Calculated properties

With r2SCAN+rVV10, we obtain for Sr2HfSe4 (Pbam) an effective mass of electrons along the crystallographic c axis of 0.23 m_e, an effective mass of electrons along the crystallographic a axis of 1.8 m_e and an electron effective mass along [010] of 3.2 m_e.